Calculated properties

According to HSE, a nearest-neighbor H(i)–Al(Hf) pair in ferroelectric orthorhombic HfO2 (charge -1, spin 1/2, about C1 symmetry, nucleus: Hf with 7 O at 2.05 to 2.23 Å, 3.44 Å from the atom with the most spin) (remark: hardly checked against measurements for such a metal; this charge is never the stable one; the electron may be partly the host's own; the orbital term is left out, and may be large; the isotropic part lacks core polarization) has an isotropic ¹⁷⁷Hf hyperfine coupling a of 31.4 MHz and an axial ¹⁷⁷Hf hyperfine coupling b (A∥ = a + 2b) of -0.91 MHz.
According to HSE, a nearest-neighbor S(O)–P(Si) pair in alpha-quartz SiO2 in #154 (charge 0, spin 1/2, about C1 symmetry, nucleus: O with 2 Si at 1.61 Å, 4.81 Å from the atom with the most spin) (remark: this charge is never the stable one) has a principal ¹⁷O hyperfine value (smallest in size) of -7.17 MHz, a principal ¹⁷O hyperfine value (middle in size) of -7.19 MHz, a principal ¹⁷O hyperfine value (largest in size) of -12.1 MHz and a core-polarization part of the isotropic ¹⁷O hyperfine coupling of 1.05 MHz.
According to HSE, a nearest-neighbor O(i)–Si(Zr) pair in m-ZrO2 (charge +1, spin 1/2, about C1 symmetry, nucleus: O with 1 O at 1.32 Å, 1 Si at 1.85 Å and 1 Zr at 2.71 Å, part of the defect and with the most spin) has a principal ¹⁷O hyperfine value (smallest in size) of 46.1 MHz, a principal ¹⁷O hyperfine value (middle in size) of 49.4 MHz, a principal ¹⁷O hyperfine value (largest in size) of -240 MHz and a core-polarization part of the isotropic ¹⁷O hyperfine coupling of 80.4 MHz.
At the DD-PBE0 on HSE06 geometries level, Pd on Al's site in alpha-Al2O3 in R-3c (charge 0, spin 1/2, about C1 symmetry, nucleus: Pd with 6 O at 1.98 to 2.14 Å, part of the defect and with the most spin) shows a net spin on the atom (in its Voronoi cell) of 0.636 electrons.